Simulation summary

low-density amorphous InGaZnO4 (5.53 g/cm³), In atom (neighbours O at 2.05, 2.18, 2.20 and 2.31 Å; nearest metal Zn at 3.04 Å; 1.93 Å from the defect) with the most spin in its sphere at an O vacancy holding one H (charge 0; as H on metal; the missing O was bonded to 2 In and 1 Zn; nearest metals In at 1.9 Å, In at 2.3 Å, Zn at 2.4 Å, In at 3.2 Å and Zn at 3.3 Å) | DFT-r2SCAN (remark: a learned potential made the glass; this form is never the stable one in HSE06) | s-projected atomic spin population (PAW sphere): 0.150 electrons | p-projected spin density integrated over the atomic PAW sphere: 0.100 electrons | d contribution to the atomic spin moment inside the PAW sphere: 0.003 electrons
amorphous HfO2 with 6.7 OH per nm², reaction [C4H10O3P]H* + Hf(NEtMe)4 → [C4H10O3P]Hf(NEtMe)3* + HNEtMe (Hf(NEtMe)4 = tetrakis(ethylmethylamido)hafnium) at a full inhibitor layer of butylphosphonic acid (bound by BuPO3H2 + OH* → PC4H10O3* + H2O; 3.3 per nm²), 1.19 nm² cell, gas at 10 Pa | transition-state theory on optB88-vdW//r2SCAN+rVV10 (remark: not checked against measurements; from a constrained structure, not a true saddle; one patch of a glass that a learned potential made; with estimated vibrations) | base-10 logarithm of the per-site net rate in s⁻¹ at 150 °C, assuming no competing reactions: -1.0 | base-10 logarithm of the per-site net rate in s⁻¹ at 250 °C, assuming no competing reactions: -2.2 | base-10 logarithm of the per-site net rate in s⁻¹ at 350 °C, assuming no competing reactions: -3.0
a-Al2O3 surface, F surface density 7.2 nm⁻², reaction Al* + F* + H2(g) → AlH* + HF(g) at a top Al atom (originally bonded to 2 O and 2 F), A = 1.11 nm² per surface cell | rev-vdW-DF2//r2SCAN+rVV10 (remark: not checked against measurements; one patch of a glass that a learned potential made; the surface is metastable, as it has a lower form) | ligand uptake energy (negative = exothermic): 1.68 eV
reaction GaCl(g) → Ga(g) + Cl(g) | PBE0-D3(BJ)//ωB97X-D3(BJ) (remark: not checked against measurements) | D_0: 4.73 eV
a free-standing (110) film of 8 cation layers cut from monoclinic (P21/c) Hf0.5Zr0.5O2, Hf and Zr in alternate planes, with 1 × (O replaced by 2 F) on each face per 38 Å² cell | r2SCAN+rVV10 (remark: not checked against measurements) | cation layer 7 effective coordination number (layers numbered from the higher-vacuum-level side): 6.8 | cation layer 8 effective coordination number (layers numbered from the higher-vacuum-level side): 5.8
an isolated pair of neutral Cl and Os atoms, lowest electronic state found, classical scattering by the repulsive part of the potential, by centre-of-mass energy | scalar-relativistic LDA (remark: not checked against measurements) | momentum-transfer cross section at 100 eV: 3.97 Å² | momentum-transfer cross section at 300 eV: 2.55 Å² | momentum-transfer cross section at 1000 eV: 1.39 Å² | momentum-transfer cross section at 3000 eV: 0.717 Å²
MIM capacitor stack with an amorphous HfO2 dielectric and TiN(001) electrodes, interface index 2 | DFT-r2SCAN (remark: one small model of the interface) | areal density of electrode–oxide N-Hf bonds: 5.2 per nm² | avg. N-Hf bond length, electrode-to-dielectric bonds: 2.23 Å | areal density of electrode–oxide Ti-O bonds: 11.2 per nm² | avg. Ti-O bond length, electrode-to-dielectric bonds: 2.20 Å
strontium titanium trioxide (SrTiO3) (Pm-3m), cubic perovskite-type, shear loading on the (001)[100] system, other σ_ij = 0 | DFT-r2SCAN (remark: in r2SCAN the structure is unstable, or nearly so, even before it's strained) | strain energy at 1.4% shear strain: 0.9 meV per atom | strain energy at 3.5% shear strain: 5.6 meV per atom | strain energy at 7% shear strain: 22.4 meV per atom | strain energy at 10.5% shear strain: 50.7 meV per atom | strain energy at 14% shear strain: 90.6 meV per atom | strain energy at 17.5% shear strain: 142.3 meV per atom
the gas-phase dissociative ionization e⁻ + TiH2Cl → TiH2⁺ (rearranged) + Cl + 2 e⁻ | r2SCAN-D4//ωB97X-D3(BJ) (remark: not checked against measurements) | thermochemical threshold at 0 K: 11.70 eV
Si(100)-(2×1), with one OH and one H on each dimer, and every OH on the same side of the row, C atom (in C2H4O; bonded to H, O and C, and to Si of the surface) of reacted MeCHO (inserted into a surface Si-Si bond), coverage 0.85 per nm² | HSE06 ΔSCF on r2SCAN+rVV10 geometries (remark: not checked against measurements; other products may be lower) | core-level C 1s binding-energy shift (relative to C bonded to H, O and C in gaseous MeCHO): -3.88 eV
surface step SiFN(CH3)2(ads) → N(CH3)2(ads) + SiF(ads) on CsCl-structured RuSi(110) with mixed Ru/Si termination | RPBE//rev-vdW-DF2 | intrinsic activation energy of the surface step, from the adsorbed reactant: 1.02 eV
dissociative (e,2e) reaction of gas-phase CF3CHFCF3 leading to atomic F and rearranged CF3CHCF3⁺, parent molecule: 1,1,1,2,3,3,3-heptafluoropropane | ωB97M-V//ωB97X-D3(BJ) | thermochemical threshold at 0 K: 13.93 eV
pentatitanium trisilicide (Ti5Si3) (P6_3/mcm), interstitial oxygen diffusion, ∥ [001] (fastest axis), P_O2 = 1 bar, hypothetical dilute solid solution with no compound formed | RPBE + harmonic transition-state theory on rescaled r2SCAN geometries and vibrations (remark: not checked against measurements; beyond the dilute limit, so only a formal value) | base-10 logarithm of the permeability in atoms per meter per second at 100 °C: 51.9 | base-10 logarithm of the permeability in atoms per meter per second at 400 °C: 36.4 | base-10 logarithm of the permeability in atoms per meter per second at 800 °C: 29.2
Ta at the Ru(0001)/O-terminated α-quartz SiO2(0001) coincidence interface, Γ = 1/0.82 atoms/nm², 13:4 interface supercell, twisted by 13.9°, SiO2 lattice strained -0.9% and -0.9% | RPBE (remark: the same calculation in r2SCAN missed its lab check; an idealized interface, with no sites tried inside the SiO2; a lower, rearranged form isn't counted; the fracture surfaces are metastable; the bare oxygen-rich face may have a lower form) | change in Griffith work of interfacial separation per solute atom (Rice-Wang, negative if embrittling), solute on the ruthenium fracture surface: 1.57 eV
gaseous BCl3, p = 10 Pa, p(N2) = 100 Pa | unimolecular rate theory on PBE0-D3(BJ) (remark: the same calculation in ωB97M-V missed its lab check on main-group rates) | upper bound on the total one-step unimolecular decomposition rate constant, as log10(k/s⁻¹), at 100 °C: -54.2 | upper bound on the total one-step unimolecular decomposition rate constant, as log10(k/s⁻¹), at 200 °C: -40.0 | upper bound on the total one-step unimolecular decomposition rate constant, as log10(k/s⁻¹), at 300 °C: -30.8 | upper bound on the total one-step unimolecular decomposition rate constant, as log10(k/s⁻¹), at 400 °C: -24.5
fcc gold, gold-vacancy-assisted migration of gold-site platinum, path: the lowest for long-range travel | RPBE (remark: a rival form or path lies close; the same calculation in PBEsol missed its lab check) | lowest principal value of the elastic dipole difference, saddle point minus orientation-averaged ground state (positive = expansive): 0.7 eV | second-largest eigenvalue of the migration dipole tensor P_sad − ⟨P_gs⟩, ground state averaged over its orientations, positive sign for dilation: 1.7 eV | ΔP_max, largest principal elastic dipole of the transition state after subtracting the orientation-averaged ground-state dipole (positive for dilatation of the crystal): 6.5 eV